Calculated properties

* AsSe2 (C2/m), P substituting for Se (site 3 of 4), 1 in 24: TASK calculated widest gap near the Fermi level 1.146 eV, calculated gap between filled and empty levels 0.000 eV
* monoclinic Ba-Zn-Ga compound Ba$_8$ZnGa$_2$ (C2/m, #12): r2SCAN bulk modulus 14 GPa
* TiTaIr2 (P4/mmm): PET-OMat-S (machine-learned potential) volume 15.6 Å³/atom
* triclinic Ag-Pd-Al compound AgPd$_5$Al (P1, #1): r2SCAN calculated band gap 0.00 eV
* cubic Ra$_2$ScWO$_6$ (radium scandium tungsten oxide) (Fm$\bar{3}$m, #225), Nb$_{W}$ defect, sublattice concentration 1/4: r2SCAN (remark: doubtful) substitution energy -2.68 eV
* monoclinic Sc-Rh-Pt-In compound ScRh$_2$Pt$_2$In$_3$ (Cm, #8): HSE06 (remark: doubtful: the cells may differ in a second way, such as a distortion that only some of them made, so their differences needn't come from the stated change) density of states within about 0.4 eV of the Fermi level 0.276 states/eV per atom
* monoclinic Sr$_3$V$_2$AsO$_7$ (Cm, #8), middle impurity pair: PBEsol0 calculated widest gap near the Fermi level 1.053 eV, net spin moment of the cell 2 μB, largest spin moment on one atom 0.579 μB
* (1 1 0)-oriented tetragonal Pd-Ni-Cu compound Pd$_3$NiCu$_2$ surface (P4/mmm, #123), 4.1 Å thick layer: r2SCAN density of states within about 0.2 eV of the Fermi level 0.657 states/eV per atom, spin polarisation near the Fermi level -41.18 %, largest spin moment on one atom 1.253 μB